First-principles data

B2 NiMn in Pm-3m, +3% [111] uniaxial strain by WC -> density of states within about 0.2 eV of the Fermi energy 0.781 states/eV per atom, average Fermi velocity 3.255 10⁵ m/s, spin polarization near the Fermi level -60.41 %, largest atomic spin magnetic moment 3.499 Bohr magnetons